Task: estimate the SevenNet-0 (machine-learned potential) result for Cd3Ga2O8Sn (space group Cm, No. 8) (under biaxial strain of +1.2% in the (001) plane).
Answer: strain energy 1.928 meV per atom and mean in-plane stress (negative in compression) 1.923 GPa

Q: What does PBEsol give for ZrTiO4 (space group Cm) (-2.4% biaxial strain in the (010) plane)?
A: The strain energy is 15.70 meV per atom and the mean in-plane stress (negative in compression) is -8.008 GPa.

Q: What does PET-OMAD-S (machine-learned potential) give for Ni8GeSi7 (space group Cm) (+1.6% biaxial strain in the (001) plane)?
A: The strain energy is 3.762 meV per atom and the mean in-plane stress (negative in compression) is 3.103 GPa.

Q: What does MACE-MPA-0+D3(BJ) (machine-learned potential) give for HfO8Zr3 (space group P1, No. 1) (+3% strain along the [001] axis, no transverse cell relaxation)?
A: The strain energy is 9.049 meV per atom and the longitudinal stress in uniaxial tension (+) or compression (−) is 8.208 GPa.

Q: What does PET-OMat-S (machine-learned potential) give for t-hafnium oxide (+2% [001] uniaxial strain)?
A: The strain energy is 3.445 meV per atom and the longitudinal stress in uniaxial tension (+) or compression (−) is 4.673 GPa.

Task: estimate the PBE result for Lu2Si2O7 (space group C2/m) (+3% biaxial strain in the (001) plane) (remark: doubtful).
Answer: strain energy 14.69 meV per atom

Q: What does r²SCAN give for NaSr2SiI (space group P4mm) (+2% uniaxial strain along [001], other dimensions held)?
A: The strain energy is 0.947 meV per atom and the longitudinal stress in uniaxial tension (+) or compression (−) is 0.468 GPa.

Task: estimate the PBEsol result for stannite copper cadmium tin selenide (under biaxial strain of -2.4% in the (001) plane).
Answer: strain energy 5.634 meV per atom and mean in-plane stress (negative in compression) -1.598 GPa

Q: What does MACE-MPA-0 (machine-learned potential) give for NbO6Pb2Ti (space group P4/mmm, No. 123) (+1% [110] uniaxial strain)?
A: The strain energy is 0.691 meV per atom and the longitudinal stress in uniaxial tension (+) or compression (−) is 1.677 GPa.

Q: What does PET-OMAD-S (machine-learned potential) give for BrIIn2 (space group Cm, No. 8) (under biaxial strain of -1% in the (001) plane)?
A: The strain energy is 0.601 meV per atom and the mean in-plane stress (negative in compression) is -0.286 GPa.

Q: What does r²SCAN give for 2H-copper aluminum oxide (under biaxial strain of +1.2% in the (0001) plane)?
A: The strain energy is 3.213 meV per atom and the mean in-plane stress (negative in compression) is 4.237 GPa.

Q: What does PBEsol give for S8Sn3Ti (space group R-3m, No. 166) (+2% strain along the [1-100] axis, no transverse cell relaxation)?
A: The strain energy is 1.827 meV per atom and the longitudinal stress in uniaxial tension (+) or compression (−) is 1.422 GPa.

Q: What does MACE-MPA-0 (machine-learned potential) give for O6PbSrTi2 (space group Pmm2, No. 25) ((100)-plane biaxial strain: +2.4%, cell clamped out of plane)?
A: The strain energy is 8.432 meV per atom and the mean in-plane stress (negative in compression) is 3.947 GPa.

Task: estimate the MACE-MPA-0+D3(BJ) (machine-learned potential) result for potassium hexabromoselenate (space group Fm-3m, No. 225) (-2% [111] uniaxial strain).
Answer: strain energy 1.135 meV per atom and longitudinal stress in uniaxial tension (+) or compression (−) -0.569 GPa

Q: What does PBE+D3(BJ) give for trigonal selenium (space group P3221, No. 154) (under biaxial strain of -1% in the (0001) plane)?
A: The strain energy is 0.571 meV per atom and the mean in-plane stress (negative in compression) is -0.318 GPa.

Task: estimate the PBEsol result for CuPt-ordered In2PAs (space group R3m) (-1.5% biaxial strain in the (10-10) plane).
Answer: strain energy 4.260 meV per atom and mean in-plane stress (negative in compression) -1.724 GPa